Simulation summary

According to hybrid DFT (HSE06), CsHSe3 (P2_1) has a vt (polycrystal) of 1.013 km/s and a Debye temperature from elastic constants of 103.3 K.

At the DFT-PBEsol level, NbS4Sc (P2/c) shows a vt (polycrystal) of 2.103 km/s and a Debye temperature from elastic constants of 263.5 K.

According to HISS, Al3CoCr2 (P4/mmm) (remark: not the ground state; doubtful: it relaxed to a cell whose proportions differ from the given one's by over 8%) has a vt (polycrystal) of 4.037 km/s and a Debye temperature from elastic constants of 549.2 K.

According to DFT-PBEsol, AlAsIn2P2 (P3m1) has a vt (polycrystal) of 2.777 km/s and a Debye temperature from elastic constants of 317.3 K.

At the DFT-PBEsol level, O16Sn3Zr5 (P1) shows a vt (polycrystal) of 3.799 km/s and a Debye temperature from elastic constants of 566.3 K.

At the PET-OMAD-S (machine-learned potential) level, AlGaInN4Y (Pm) shows a vt (polycrystal) of 3.103 km/s and a Debye temperature from elastic constants of 435.6 K.

At the DFT-PBEsol level, At5Cs2Li3 (C2/m) shows a vt (polycrystal) of 0.976 km/s and a Debye temperature from elastic constants of 94.70 K.

At the DFT-PBEsol level, NiYSe (Amm2) shows a vt (polycrystal) of 2.959 km/s and a Debye temperature from elastic constants of 377.5 K.

According to DFT (r2SCAN), AsMg2N3 (Cmc2_1) has a vt (polycrystal) of 4.511 km/s and a Debye temperature from elastic constants of 653.5 K.

According to SevenNet-0 (machine-learned potential), Ag8InSn3 (Imm2) has a vt (polycrystal) of 0.978 km/s and a Debye temperature from elastic constants of 121.5 K.

According to DFT-PBEsol, AlGeP (R3m) has a vt (polycrystal) of 3.692 km/s and a Debye temperature from elastic constants of 440.8 K.

According to DFT (LDA), Sn2GeSi (Pmm2) has a vt (polycrystal) of 2.689 km/s and a Debye temperature from elastic constants of 298.0 K.